formula & case & theory & remark & mean Bader charge ⟨q_Si⟩ of its bonding partners before the recoil [e] \\
\hline
H-passivated Si(100)-2×1 (one H on every dimer atom) after H-to-Br exchange at an areal density of 0.8 nm⁻² & recoil ejection of Br from the surface, primary knock-on atom Br in the topmost position, 1 Br–Si bond to the slab, directed along the normal toward vacuum, 1.18 nm² cell, 0 K & r²SCAN & Bader's method divides the host's own bonds unreliably & 0.46 \\